Computed values

RPBE//r2SCAN+rVV10 run on pristine Mo(110), reaction C6H9* + H2 → hexyne + H* at a full inhibitor layer of 3-hexyne (bound by hexyne → C6H9* + ½ H2; 3.3 per nm²), surface cell area 1.54 nm² (remark: r2SCAN+rVV10 missed its lab check on layers' densities and losses; the reference surface relaxed to a lower form) finished: reaction energy (from the separated reactants to the adsorbed products) = -0.79 eV, reaction energy (from the separated reactants to the separated products) = -0.63 eV, desorption energy of the gaseous product = 0.16 eV
optB88-vdW//rev-vdW-DF2 run on surface reaction CH3C(C)O_ads → CH3CO_ads + C_ads over Ru(0001) (remark: not checked against measurements) finished: reaction energy (each species adsorbed separately) = -0.10 eV
PBE0-D3(BJ) on r2SCAN+rVV10 geometries run on InGaZnO4 in the amorphous state, reaction Ga-O + HF → Ga-F + H-O of one molecule with one Ga-O bond, single representative site, bond length 1.9 Å, nearest neighbors 5 O for the attacked Ga and 1 Ga and 3 In for the leaving O, whose other bonds lie at 95°, 97° and 134° to the breaking bond (remark: the same calculation in r2SCAN+rVV10 missed its lab check on reaction energies; a learned potential made the glass; other bonds change too; the search is unsure in glasses with a metal; the molecule falls apart with no barrier; the attacked bond doesn't fully break) finished: reaction energy (from the free gas and the empty glass, negative if favourable) = 0.14 eV
r2SCAN+rVV10 run on Si(111), with one H on each top Si atom, etch step (*Si)Si(OH)3 + H2O(g) → *SiH + Si(OH)4(g) (H2O breaking the last Si-Si back bond; once the site has reacted with 2 H2O), 1.15 nm² cell (remark: not checked against measurements; may include the relief of strain in an etched pit) finished: reaction energy (from the separated reactants to the separated products) = -1.39 eV, reaction energy (from the separated reactants to the adsorbed products, before desorption) = -1.84 eV, desorption energy of the gaseous product = 0.45 eV
optB88-vdW//r2SCAN+rVV10 run on a-HfO2 with a surface OH coverage of 6.7 per nm², reaction O-H* + Hf(NMe2)4 → O-Hf(NMe2)3* + HNMe2 (Hf(NMe2)4 = tetrakis(dimethylamido)hafnium) at a full inhibitor layer of benzenethiol (bound by PhSH + OH* → C6H5S* + H2O; 4.2 per nm²), less one molecule per cell,, surface cell area 1.19 nm² (remark: not checked against measurements; a surface atom is drawn up, over an unknown barrier; one patch of a glass that a learned potential made) finished: reaction energy (from the separated reactants to the adsorbed products) = -0.89 eV
rev-vdW-DF2 run on the reaction SiH2F2* → SiHF2* + H* on Si/Ti-terminated C54-TiSi2(131) (axes a < b < c) (remark: not checked against measurements) finished: reaction energy (each species adsorbed separately) = -0.48 eV
rev-vdW-DF2//r2SCAN+rVV10 run on TiN(100) (clean surface), reaction [C5H7O2]* + Mo(PhEt)2 → [C5H7O2]Mo(PhEt)* + PhEt (Mo(PhEt)2 = bis(ethylbenzene)molybdenum) at a full inhibitor layer of acetylacetone (enol) (bound by Hacac → C5H7O2* + ½ H2; 3.4 per nm²), less one molecule per cell,, surface cell area 1.78 nm² (remark: not checked against measurements) finished: reaction energy (from the separated reactants to the adsorbed products) = 0.37 eV, reaction energy (from the separated reactants to the separated products) = 0.77 eV
ωB97M-V//r2SCAN+rVV10 run on a-SiO2 with a surface OH coverage of 4.1 per nm², reaction Mo(PhEt)2 → Mo(PhEt)* + PhEt (Mo(PhEt)2 = bis(ethylbenzene)molybdenum), surface cell area 1.45 nm² (remark: not checked against measurements; one patch of a glass that a learned potential made; the slab has a lower form) finished: reaction energy (from the separated reactants to the separated products) = 1.57 eV
rev-vdW-DF2//r2SCAN+rVV10 run on W(110) with 3.5 I per nm² on its terrace, etch step *WI3 + *I → WI4(g) (the W is an adatom, and takes I from the terrace), 1.13 nm² cell (remark: not checked against measurements; other bonds change too; the open-shell product is less sure) finished: reaction energy (to the separated products) = 6.66 eV, desorption energy of the gaseous product = 6.40 eV
r2SCAN+rVV10//rev-vdW-DF2 run on the reaction Rh(Me-amd)(CO)2* → Rh(CH3NC(CH3)NCH2)(CO)2* + H* on Rh(111), Me-amd: N,N'-dimethylacetamidinate (remark: this method puts whole depositions too far uphill; a bond is so stretched that an adsorbate may be little more than its pieces; a ligand is bound by another atom than usual; the slab's lower magnetic state isn't used) finished: reaction energy (each species adsorbed separately) = -0.37 eV
RPBE//rev-vdW-DF2 run on the reaction SiClOH* → SiOH* + Cl* on Si-terminated tetragonal MoSi2(112) (remark: not checked against measurements; the surface itself rearranges) finished: reaction energy (each species adsorbed separately) = -0.28 eV
rev-vdW-DF2 run on reaction Ir(acac)(CO)2* + O* → Ir(CO)2* + CH3C(O)2CHC(CH3)O* on Ir(111), acac: acetylacetonate (remark: this method puts whole depositions too far uphill) finished: reaction energy (each species adsorbed separately) = 0.51 eV
RPBE//rev-vdW-DF2 run on the reaction Mo(HCl)(NH2)Cl2* → Mo(NH2)Cl2* + HCl* on Mo/N-terminated β-Mo2N(001) (remark: this method puts whole depositions too far uphill) finished: reaction energy (each species adsorbed separately) = 0.17 eV
rev-vdW-DF2 run on reaction AlH2(dmap)* → AlH(dmap)* + H* on Cu(111), dmap: 1-dimethylamino-2-propoxide (remark: this method puts whole depositions too far uphill) finished: reaction energy (each species adsorbed separately) = -0.23 eV